First-principles data

At the r²SCAN level, Mn2CoSn3 (No. 65) shows a near-Fermi-level density of states (DOS, window half-width ≈ 0.2 eV) of 0.568 states/eV per atom, a spin polarization ratio near the Fermi energy of -11.26 % and a largest on-site spin moment of 3.542 μB.
At the rMGGAC level, Tl2TeCl2Br4 (No. 87) shows a theoretical lowest direct band-gap energy E_dir of 2.846 eV.
According to WC, LaScNi2Sn2 (No. 164) ([11-20], [0001] shear strain component = +2.25%) has a near-Fermi-level density of states (DOS, window half-width ≈ 0.2 eV) of 0.516 states/eV per atom.
According to PBEsol, ordered MgS0.5Te0.5 (No. 156) (under biaxial strain of +1.5% in the (0001) plane) has a theoretical bandgap energy of 1.53 eV.